Crystal & Symmetry & Functional & Remark & Energy of mixing from BiSbS3 and AsSbS3 in the C2/m structure [meV/atom] \\
\hline
BiAsSb2S6 & Cm & hybrid DFT (HSE06) & doubtful: it includes the strain energy of another functional's geometry & 5.589 \\